DFT results

Task: estimate the r2SCAN+rVV10 result for HfO2:Lu (Pca2₁, 6.25% cation-site substitution, 1.56% of O sites vacant for charge balance) ((111) film, in-plane biaxial strain -2%, a single quasi-random Hf30Lu2O63 configuration).
Answer: density 10.674 g/cm³ and effective polar phonon frequency 321 cm-1

Q: What does r2SCAN+rVV10 give for HfO2 (polar orthorhombic, No. 29) doped with Ga and V on 9.38% and 9.38% of the cation sites respectively (no applied stress, one SQS realization with cell contents Hf26Ga3V3O64)?
A: The density is 9.521 g/cm³ and the effective polar phonon frequency is 259 cm-1.

Q: What does r2SCAN+rVV10 give for ZrO2 (polar orthorhombic, No. 29) doped with Ge and Ce on 3.12% and 3.12% of the cation sites respectively (no applied stress, one SQS realization with cell contents Zr30GeCeO64)?
A: The density is 6.051 g/cm³ and the effective polar phonon frequency is 299 cm-1.

Task: estimate the rev-vdW-DF2 result for solid Fe(C4H6O2)(CO)4 (C4H6O2 has SMILES C=CC(=O)OC) (P21/c molecular crystal with 4 formula units in the primitive unit cell).
Answer: density 1.746 g/cm³ and lattice constant along the unique axis 5.926 Å

Task: estimate the GGA-PBEsol result for amorphous Ru50W50 (melt-quenched) (remark: a learned potential made the glass).
Answer: density 15.9 g/cm³

Q: What does r2SCAN+rVV10 give for tetragonal (P42/nmc) ZrO2 with Sr on 6.25% of the cation sites and W on 6.25% of the cation sites (stress-free, one quasi-random Zr28Sr2W2O64 cell)?
A: The density is 6.230 g/cm³ and the effective polar phonon frequency is 227 cm-1.

Task: estimate the GGA-PBEsol result for a random distribution of Ru on the Ir sublattice of Ir (Fm-3m, No. 225) (c = 5.8/100 per lattice site).
Answer: density 22.1 g/cm³ and volume change from the perfect crystal with as many sites (uncertain by 0.5 points or more) -0.4 %

Task: estimate the r2SCAN+rVV10 result for aluminum and hydrogen co-doped monoclinic Hf0.5Zr0.5O2 (P21/c) with cation-site and anion-site dopant fractions of 3.12% and 1.56% respectively (no applied stress, one SQS realization with cell contents Zr16Hf15AlO63H).
Answer: density 7.758 g/cm³ and effective polar phonon frequency 355 cm-1

Q: What does r2SCAN+rVV10 give for t-phase Hf0.5Zr0.5O2 (P42/nmc) doped with 6.25% Al (cation-site basis) and 3.12% F (anion-site basis) (no applied stress, one SQS realization with cell contents Hf15Zr15Al2O62F2)?
A: The density is 8.023 g/cm³ and the effective polar phonon frequency is 204 cm-1.

Q: What does r2SCAN+rVV10 give for HfO2 (polar orthorhombic, No. 29) doped with Si and Sn on 6.25% and 6.25% of the cation sites respectively (no applied stress, one SQS realization with cell contents Hf28Si2Sn2O64) (remark: the polar phase is strongly distorted)?
A: The density is 9.826 g/cm³ and the effective polar phonon frequency is 280 cm-1.

Q: What does GGA-PBEsol give for amorphous Ru48Ta12C40 (melt-quenched) (remark: some light atoms bonded to each other; a learned potential made the glass)?
A: The density is 10.9 g/cm³.

Q: What does rev-vdW-DF2 give for solid Gd(C5HMe4)3 (C5HMe4 has SMILES Cc1c(C)c(C)[cH-]c1C) (molecular solid, R-3, 2 f.u. per primitive cell, assumed isostructural with the yttrium analogue)?
A: The density is 1.532 g/cm³, the lattice constant a is 15.411 Å, the lattice constant c is 16.471 Å and the lowest optical phonon wavenumber at Γ is 33 cm-1.